Zr$_6$C$_3$O$_2$N (C2/m) by r2SCAN => E$_{form}$ -1.83 eV per atom